compound, functional, remark, binding energy of the free neutral atom to the sheet (positive if bound) [eV]
Ti_ad on free-standing ML GaS, HSE06 hybrid DFT, not checked against measurements, 2.00